DFT results

ZnBe₃Te₄ [I4̄2m]; HISS; calculated band gap by HISS: 3.00 eV; calculated excess of the least direct gap over the band gap by HISS: 0.00 eV